Calculated properties

Compound, Symmetry, Functional, Remark, Result
Sc3O2S2, "C2/m, No. 12", r²SCAN, -, total magnetic moment per atom 0.0 μB per atom
CaPtSi, "P2_13, No. 198", "r2SCAN, for the best-conducting or the mean polarisation", above a zero of ε1 at 0.50 eV that is too damped to count, lowest plasmon energy (best-conducting or mean polarization) 13.37 eV
InGeAsS, "P6_3mc, No. 186", r2SCAN+rVV10, -, average volume per atom 25 Å³/atom
KHgZnF6, "F-43m, No. 216", r²SCAN, -, average volume per atom 16 Å³/atom
Ba2SiAs4, "I-42d, No. 122", r²SCAN, -, average volume per atom 29 Å³/atom
layered lithium niobite, -, r2SCAN+rVV10, -, total magnetic moment per atom 0.0 μB per atom
HfZrN2, "P6_3/mmc, No. 194", r²SCAN, -, average volume per atom 12 Å³/atom
LiScS2, P3m1, r2SCAN+rVV10, -, incompressibility 57 GPa
Zn4TeSe3, "P-43m, No. 215", r2SCAN+rVV10, -, shear elastic modulus 28 GPa; modulus of elasticity in tension 74 GPa
RhGa6, "Ccce, No. 68", r²SCAN, -, calculated electronic band gap 0.0 eV
Ti3Ge2O10, Cmm2, HSE06, -, average volume per atom 10 Å³/atom
YTa2O5N, "Pc, No. 7", "HSE06, on the structure from HSEsol", -, HSE06 electronic dielectric constant 4.95